DFT results

rev-vdW-DF2 run on the reaction Ir(Me-amd)(CO)2* → Ir(Me-amd)(CO)* + CO* on Ir(111) precovered with 6.2 CH3 per nm², 1.61 nm² cell, Me-amd: N,N'-dimethylacetamidinate finished: length of the breaking Ir-C bond in the transition state = 2.87 Å, rigid-slab imaginary frequency at the first-order saddle point, given as a positive number = 182 cm⁻¹, total net Bader charge of the adsorbed species in the TS geometry = -0.01 e, zero-point energy correction to the forward activation energy = -0.03 eV